Formula & Case & Theory & Quadrupole coupling eQVzz/h of ¹¹⁵In [MHz] & Field-gradient asymmetry η & Net spin on the atom (in its Voronoi cell) [electrons] & Net s spin on the atom (in its PAW sphere) [electrons] & Net p spin on the atom (in its PAW sphere) [electrons] & Net d spin on the atom (in its PAW sphere) [electrons] \\
\hline
bixbyite diindium trioxide & cobalt-on-indium substitution, charge +1, spin 1/2, on the In site with 6 O at a mean 2.18 Å, about S6 symmetry, nucleus: In with 6 O at 2.11 to 2.22 Å, 3.82 Å from the atom with the most spin, mean of 6 alike & HSE06 & -146 & 0.39 & 0.001 & 0.001 & 0.001 & -0.001 \\